Simulation summary

* Au<sub>6</sub>Mg (P4/mmm), point defect In<sub>Au</sub> (8-fold site), substituted fraction x = 1/24: DFT-r2SCAN lattice parameter along the a axis 4.005 Å, length of lattice vector c 8.236 Å, doped-site bond distance d<sub>avg</sub>, averaged over the 8 nearest neighbours 2.845 Å, change in average atomic volume 0.559 %
* LaScP2 (R-3m), (10-10) surface, 11.5 Å film: DFT-PBEsol vacuum work function 3.0 eV
* Ag4Al5 (P-1), (100) surface, 16.1 Å film: DFT-HSE06 D(E) averaged from about 0.2 eV below to about 0.2 eV above E<sub>F</sub> 0.233 states/eV per atom
* Ga<sub>3</sub>AlCoRuSc<sub>3</sub> (P-6): optPBE-vdW D(E) averaged from about 0.4 eV below to about 0.4 eV above E<sub>F</sub> 0.601 states/eV per atom, energy of mixing ΔE<sub>mix</sub> (reference states: Sc<sub>3</sub>RuCoGa<sub>4</sub> and Sc<sub>3</sub>RuCoAl<sub>4</sub>, both in space group P-6) 29.76 meV/atom
* In<sub>4</sub>ZnCa<sub>5</sub>(110) slab (P4/mmm), thickness t = 10.7 Å: DFT-HSE06 theoretical band gap 0.0 eV
* CoSc<sub>6</sub>Te<sub>2</sub> (P-62m), neutral point defect Te<sub>Sc</sub> (13-fold site), 27-atom cell, μ<sub>i</sub> = μ<sub>i</sub>(pure element): DFT (LDA) (remark: doubtful: it includes the strain energy of another functional's geometry) formation enthalpy -0.6 eV
* HgCu<sub>2</sub>SiS<sub>4</sub> (Pmn2<sub>1</sub>), point defect C<sub>S</sub> (site 1 of 3), substituted fraction x = 1/16: DFT-r2SCAN substitution energy E<sub>sub</sub> 3.7 eV
* Ag<sub>3</sub>AuPt<sub>2</sub> (P-3m1): PET-OMat-S (machine-learned potential) stiffness matrix element C44 26.95 GPa, isotropic Poisson ratio (VRH) 0.365, polycrystalline longitudinal sound velocity 3.636 km/s, polycrystalline shear wave velocity 1.677 km/s, Debye characteristic temperature from elastic data 219.7 K